Simulation summary

According to r2SCAN, TiPtCu₂ intermetallic [Pm] has an atomic volume of 13.5 Å³/atom.
At the r²SCAN+rVV10 level, Cu₄WSe₅ (copper tungsten selenide) [P-1] shows an atomic volume of 21.0 Å³/atom.
At the r2SCAN level, Li2HgO2 [R-3m] shows an atomic volume of 12.4 Å³/atom.
At the r²SCAN+rVV10 level, MgCoCuZn₂As₃ [P2₁/m] shows an atomic volume of 17.1 Å³/atom.
According to r2SCAN, ZnHfMoO6 [Pnc2] has an atomic volume of 11.4 Å³/atom.
According to r²SCAN+U, Ti₂VO₆ (titanium vanadium oxide) [Ima2] has an atomic volume of 11.4 Å³/atom.
According to r²SCAN+rVV10, CrMo₄O₁₅ (chromium molybdenum oxide) [P1] has an atomic volume of 13.0 Å³/atom.
According to r²SCAN+rVV10, YInHfTe₅ (yttrium indium hafnium telluride) [P3m1] has an atomic volume of 33.9 Å³/atom.
At the r2SCAN level, Ba₂AgAu₆ intermetallic [P31m] shows an atomic volume of 25.0 Å³/atom.
According to r2SCAN, Ca₃SiSe₅ [Pnma] has an atomic volume of 25.7 Å³/atom.
According to HSE06+D3, NdTiTe3 [Pnma] has an atomic volume of 25.9 Å³/atom.
At the r²SCAN+rVV10 level, CrZrSe₃F [C2/m] shows an atomic volume of 21.1 Å³/atom.